DFT results

formula, symmetry, theory, result
Nd7MnBr12, "R-3, No. 148", r²SCAN+rVV10, nearest neighbours (Nd–Mn) 2.77 Å; nearest neighbours (Nd–Br) 2.92 Å
NaSrNpBr6, P-31c, r²SCAN+rVV10, nearest neighbours (Np–Br) 2.90 Å; nearest neighbours (Na–Br) 2.91 Å; nearest neighbours (Sr–Br) 3.05 Å
Cs2MoCl6, "Fm-3m, No. 225", r²SCAN+U+rVV10, nearest neighbours (Mo–Cl) 2.40 Å; nearest neighbours (Cs–Cl) 3.61 Å
Sn5Se5S, "C2/m, No. 12", r²SCAN+rVV10, nearest neighbours (Sn–Se) 2.80 Å; nearest neighbours (Sn–S) 2.85 Å
ScZrNiIr, "F-43m, No. 216", r2SCAN, nearest neighbours (Sc–Ir) 2.79 Å; nearest neighbours (Sc–Ni) 2.79 Å; nearest neighbours (Zr–Ni) 2.79 Å
HfMoAg, "P4/nmm, No. 129", r2SCAN, nearest neighbours (Mo–Mo) 2.77 Å; nearest neighbours (Ag–Ag) 2.81 Å; nearest neighbours (Hf–Mo) 2.87 Å
Mg3Fe3O8, "R-3m, No. 166", r²SCAN+U, nearest neighbours (Fe–O) 1.84 Å; nearest neighbours (Mg–O) 2.02 Å
Cu3Pt3Te8, "R-3m, No. 166", r²SCAN+rVV10, nearest neighbours (Cu–Te) 2.54 Å; nearest neighbours (Pt–Te) 2.69 Å
CaPdIn3, I4mm, r2SCAN, nearest neighbours (Pd–In) 2.62 Å; nearest neighbours (Ca–Pd) 3.33 Å
ZrIr2Pt, "P4/mmm, No. 123", r2SCAN, nearest neighbours (Ir–Pt) 2.80 Å; nearest neighbours (Zr–Ir) 2.80 Å
SrAcMo2O8, "I-4m2, No. 119", r²SCAN+U, nearest neighbours (Mo–O) 1.77 Å; nearest neighbours (Ac–O) 2.51 Å; nearest neighbours (Sr–O) 2.55 Å
AgSb2, "P-3m1, No. 164", r²SCAN+rVV10, nearest neighbours (Ag–Sb) 2.91 Å
ScTi3Rh12, "P4/mmm, No. 123", r2SCAN, nearest neighbours (Ti–Rh) 2.67 Å; nearest neighbours (Rh–Rh) 2.68 Å; nearest neighbours (Sc–Rh) 2.71 Å
Ti3NbIn2, "P4/mmm, No. 123", r2SCAN, nearest neighbours (Ti–Nb) 2.78 Å; nearest neighbours (Ti–In) 2.94 Å
Hg2TeO4, "C2/c, No. 15", r²SCAN+rVV10, nearest neighbours (Te–O) 1.87 Å; nearest neighbours (Hg–O) 2.12 Å
LiTmIn2Cl6, P21/c, r²SCAN+rVV10, nearest neighbours (Li–Cl) 2.54 Å; nearest neighbours (Tm–Cl) 2.58 Å; nearest neighbours (In–Cl) 3.20 Å